Computed values

We ran PBE on Mn<sub>5</sub>Pt<sub>2</sub>Pd<sub>3</sub> [P2/m, monoclinic] (under biaxial strain of +1.2% in the (010) plane) and found that its average DOS within approximately ±0.2 eV of the Fermi level is 0.414 states/eV per atom, its near-E<sub>F</sub> spin polarization is -34.16 %, its maximum site-projected spin moment is 3.948 μB, its elastic strain energy is 2.931 meV atom⁻¹ and its average in-plane normal stress (+ tensile, − compressive) is 2.714 GPa. We ran LDA on α-yttrium trialuminide ((0001) plane strained biaxially by -3.6%, remaining dimensions unchanged) and found that its average DOS within approximately ±0.2 eV of the Fermi level is 0.432 states/eV per atom and its average in-plane normal stress (+ tensile, − compressive) is -7.250 GPa. We ran r²SCAN on LaFe<sub>2</sub> [Fd-3m, cubic] (NSP calculation) and found that its average DOS within approximately ±0.2 eV of the Fermi level is 2.008 states/eV per atom. We ran PBEsol on TaMnB2 [Amm2] (+1.5% biaxial strain in the (010) plane) and found that its average DOS within approximately ±0.2 eV of the Fermi level is 0.526 states/eV per atom, its mean carrier speed at the Fermi energy is 3.035 10⁵ m/s, its near-E<sub>F</sub> spin polarization is 34.90 %, its maximum site-projected spin moment is 1.778 μB, its elastic strain energy is 6.416 meV atom⁻¹ and its average in-plane normal stress (+ tensile, − compressive) is 7.305 GPa. When CoNiZnSn [P4mm, tetragonal] ((001) plane strained biaxially by +2.4%, remaining dimensions unchanged) is calculated with SCAN, the average DOS within approximately ±0.2 eV of the Fermi level is 0.477 states/eV per atom, the near-E<sub>F</sub> spin polarization is -18.58 % and the maximum site-projected spin moment is 1.459 μB. We ran LDA on tantalum nitride (TaN) [P-62m, hexagonal] and found that its average DOS within approximately ±0.2 eV of the Fermi level is 0.095 states/eV per atom, its Hill-averaged shear modulus G<sub>H</sub> is 204.1 GPa, its Young's modulus (Voigt–Reuss–Hill average) is 511.6 GPa, its C<sub>11</sub> is 582.3 GPa, its C<sub>12</sub> is 237.6 GPa and its C<sub>13</sub> is 184.7 GPa. As measured, it has a Young's modulus of 575.65 GPa (ε, 293 K). When delta-WN [P-6m2] (-3% biaxial strain in the (0001) plane) is calculated with r²SCAN, the average DOS within approximately ±0.2 eV of the Fermi level is 0.480 states/eV per atom, the mean carrier speed at the Fermi energy is 7.652 10⁵ m/s, the elastic strain energy is 38.84 meV atom⁻¹ and the average in-plane normal stress (+ tensile, − compressive) is -22.53 GPa. We ran SCAN on YAlS3 [Pm-3m] (at 2.5 GPa) (remark: doubtful) and found that its average DOS within approximately ±0.2 eV of the Fermi level is 0.059 states/eV per atom. We ran SCAN on Mn<sub>6</sub>AlBSb [P-6, hexagonal] (NSP calculation) and found that its average DOS within approximately ±0.2 eV of the Fermi level is 1.803 states/eV per atom. When MnCo<sub>2</sub>Ni [P4/mmm, tetragonal] is calculated with optB88-vdW, the average DOS within approximately ±0.2 eV of the Fermi level is 1.613 states/eV per atom, the mean carrier speed at the Fermi energy is 2.166 10⁵ m/s, the near-E<sub>F</sub> spin polarization is 36.84 % and the maximum site-projected spin moment is 2.341 μB. We ran r²SCAN on Cu3Au-type NaPb<sub>3</sub> and found that its average DOS within approximately ±0.2 eV of the Fermi level is 0.483 states/eV per atom, its Hill-averaged shear modulus G<sub>H</sub> is 12.61 GPa, its Young's modulus (Voigt–Reuss–Hill average) is 34.02 GPa, its C<sub>11</sub> is 50.07 GPa, its C<sub>12</sub> is 31.12 GPa and its C<sub>44</sub> is 15.28 GPa. We ran WC on Mo<sub>2</sub>Co [Fm-3m, cubic] (remark: not the ground state) and found that its average DOS within approximately ±0.2 eV of the Fermi level is 1.302 states/eV per atom and its mean carrier speed at the Fermi energy is 3.347 10⁵ m/s. When Ru<sub>2</sub>CoPtAl<sub>4</sub> [P4/mmm, tetragonal] is calculated with PBEsol, the average DOS within approximately ±0.2 eV of the Fermi level is 0.423 states/eV per atom. We ran PBEsol on TiNbAl2 [Cmmm] and found that its average DOS within approximately ±0.2 eV of the Fermi level is 0.632 states/eV per atom, its mean carrier speed at the Fermi energy is 4.219 10⁵ m/s, its Drude ħω_p (rms average over x, y and z) is 4.963 eV and its orientation-averaged ρλ product is 10.38 10⁻¹⁶ Ω m². We ran PBEsol on HfZrN<sub>2</sub> [P4/mmm, tetragonal] (lattice parameters set to HfTiN<sub>2</sub> values) and found that its average DOS within approximately ±0.2 eV of the Fermi level is 0.282 states/eV per atom and its mean carrier speed at the Fermi energy is 10.80 10⁵ m/s. When AgIn [P4/mmm, tetragonal] (Cmmm starting structure) is calculated with PBEsol, the average DOS within approximately ±0.2 eV of the Fermi level is 0.340 states/eV per atom, the mean carrier speed at the Fermi energy is 12.74 10⁵ m/s and the relative energy vs. the P4/mmm polymorph is -0.03 meV atom⁻¹. We ran TPSS on Mn<sub>2</sub>CoNi [P4/mmm, tetragonal] and found that its average DOS within approximately ±0.2 eV of the Fermi level is 0.708 states/eV per atom, its mean carrier speed at the Fermi energy is 2.592 10⁵ m/s, its near-E<sub>F</sub> spin polarization is 54.91 % and its maximum site-projected spin moment is 3.253 μB. We ran LDA on MoBiBr [P-6m2] and found that its average DOS within approximately ±0.2 eV of the Fermi level is 1.132 states/eV per atom. We ran SCAN on Pb<sub>2</sub>NbSnO<sub>6</sub> [I4mm, tetragonal] and found that its average DOS within approximately ±0.2 eV of the Fermi level is 0.462 states/eV per atom. When fluorite-type PtSn2 [Fm-3m] is calculated with LDA, the average DOS within approximately ±0.2 eV of the Fermi level is 0.341 states/eV per atom and the mean carrier speed at the Fermi energy is 8.901 10⁵ m/s. When Fe2CoPt2 [I4mm] is calculated with WC, the average DOS within approximately ±0.2 eV of the Fermi level is 0.745 states/eV per atom, the near-E<sub>F</sub> spin polarization is -33.13 % and the maximum site-projected spin moment is 2.807 μB. We ran optB88-vdW on iron selenide (FeSe) [P4/nmm, tetragonal] (-1.5% uniaxial strain parallel to [110]) (remark: doubtful) and found that its average DOS within approximately ±0.2 eV of the Fermi level is 0.818 states/eV per atom, its mean carrier speed at the Fermi energy is 2.273 10⁵ m/s and its uniaxial stress (tension positive) is -2.225 GPa. We ran PBE on Ga<sub>2</sub>AsBi [R3m, rhombohedral] (lattice parameters set to Ga<sub>2</sub>AsSb values) and found that its average DOS within approximately ±0.2 eV of the Fermi level is 0.110 states/eV per atom. When Sr<sub>2</sub>Ti<sub>2</sub>Sb<sub>2</sub>OF<sub>2</sub> [I4/mmm, tetragonal] (lattice parameters set to Sr<sub>2</sub>Ti<sub>2</sub>As<sub>2</sub>OF<sub>2</sub> values) is calculated with LAK, the average DOS within approximately ±0.2 eV of the Fermi level is 0.388 states/eV per atom. When HfNaTeSe [R3m, rhombohedral] (pressurized to 8 GPa) is calculated with PBEsol, the average DOS within approximately ±0.2 eV of the Fermi level is 0.402 states/eV per atom and the mean carrier speed at the Fermi energy is 5.270 10⁵ m/s. We ran optB88-vdW on Si<sub>7</sub>C [P-43m, cubic] (under biaxial strain of -1.6% in the (111) plane) and found that its average DOS within approximately ±0.2 eV of the Fermi level is 0.044 states/eV per atom. When CaPd<sub>5</sub> [P6/mmm, hexagonal] (lattice parameters set to CaCu<sub>5</sub> values) is calculated with PBEsol, the average DOS within approximately ±0.2 eV of the Fermi level is 0.661 states/eV per atom. We ran r²SCAN on SnSi<sub>3</sub>Ge<sub>4</sub> [P3m1, trigonal] (+3% shear, axes [0001] and [1-100]) and found that its average DOS within approximately ±0.2 eV of the Fermi level is 0.064 states/eV per atom, its elastic strain energy is 2.857 meV atom⁻¹ and its τ<sub>shear</sub> is 1.317 GPa. We ran RPBE+SOC on a two-dimensional crystal of hafnium ditelluride (HfTe<sub>2</sub>) and found that its average DOS within approximately ±0.2 eV of the Fermi level is 0.303 states/eV per atom. We ran r²SCAN on Ti<sub>4</sub>TeS<sub>3</sub> [P-6m2, hexagonal] and found that its average DOS within approximately ±0.2 eV of the Fermi level is 0.620 states/eV per atom. When B31 nickel monosilicide is calculated with WC, the average DOS within approximately ±0.2 eV of the Fermi level is 0.286 states/eV per atom. When L12-ordered Au<sub>3</sub>Cu is calculated with r²SCAN (remark: doubtful), the average DOS within approximately ±0.2 eV of the Fermi level is 0.244 states/eV per atom.